m-Ni4B3 by r²SCAN => density 7.60 g/cm³, energy above competing phases -16 meV/atom, cohesive energy 5.59 eV/atom, states at Fermi level 0.39 per eV per atom [experimental value: density 7.43 g/cm³ (monoclinic, theoretical density)]
Ti5Be2B4 (space group Immm) by GGA-PBEsol => formation energy -0.7 eV/atom